Simulation summary

H2BiSbS4 (Cm) was studied in rVV10, where its formation enthalpy equals -0.31 eV/atom.

RhIn2 (I4/mcm) was studied in r²SCAN-L, where its formation enthalpy equals -0.36 eV/atom.

Within r²SCAN, MgCu2SiO4 (C2/m, #12) is found to have a formation enthalpy of -1.99 eV/atom.

Within HSE, SnAuSb (F-43m, #216) is found to have a formation enthalpy of 0.01 eV/atom.

Within GGA-PBEsol, CePdP (P63/mmc) is found to have a formation enthalpy of -1.20 eV/atom.

As measured, Fe2C (phase not stated) has a formation enthalpy of 4.93 kcal/mol (298 K). Within WC, Fe2C (I4/mcm) (remark: doubtful: it includes the strain energy of another functional's geometry) is found to have a formation enthalpy of 0.28 eV/atom.

Within mBEEF, Pt6SrB2 (P6/mmm, #191) (remark: doubtful: it includes the strain energy of another functional's geometry) is found to have a formation enthalpy of -0.61 eV/atom.

SnGa2Al2As2Se (C2, #5) was studied in HSE, where its formation enthalpy equals -0.40 eV/atom.

AlZr4Sc (Cmmm, #65) was studied in GGA-PBEsol, where its formation enthalpy equals -0.16 eV/atom.

LuYLa2O6 (P-6m2, #187) was studied in GGA-PBEsol, where its formation enthalpy equals -3.29 eV/atom.

AlB4N3P2 (R3m, #160) was studied in LAK (remark: doubtful: it includes the strain energy of another functional's geometry), where its formation enthalpy equals -0.57 eV/atom.

Within r²SCAN, AgLaMgSiGe (C2221, #20) is found to have a formation enthalpy of -0.54 eV/atom.

RbAgO2 (Cmcm) was studied in r²SCAN+D4, where its formation enthalpy equals -0.77 eV/atom.

PtLiH (P4/mmm, #123) was studied in PET-OMat-S (machine-learned potential), where its formation enthalpy equals -0.44 eV/atom.

InFe2MoN (P4/mmm, #123) was studied in SevenNet-l3i5 (machine-learned potential), where its formation enthalpy equals 0.03 eV/atom.

Within r²SCAN, Ba4N2FI (R-3m, #166) is found to have a formation enthalpy of -1.64 eV/atom.

Within GGA-PBEsol, Zr2NbC2 (C2/c) is found to have a formation enthalpy of -0.75 eV/atom.

Within GGA-PBEsol, MoW2HfSi4 (Pm, #6) is found to have a formation enthalpy of -0.34 eV/atom.

Fe8B3C (P422) was studied in OFR2, where its formation enthalpy equals -0.15 eV/atom.

MgZn5Te6 (Pmm2) was studied in PET-OMAD-S+D3(BJ) (machine-learned potential), where its formation enthalpy equals -0.38 eV/atom.

Within DFT-LDA, Sn2HfS4Se2 (P-3m1, #164) is found to have a formation enthalpy of -0.83 eV/atom.

Al6PtCuRu4 (C2/m, #12) was studied in r²SCAN-L, where its formation enthalpy equals -0.77 eV/atom.

Within r²SCAN-L, Fe2GaV (P4/mmm, #123) is found to have a formation enthalpy of -0.17 eV/atom.

Within DFT-LDA, chalcopyrite SnMgAs2 (I-42d, #122) is found to have a formation enthalpy of -0.28 eV/atom.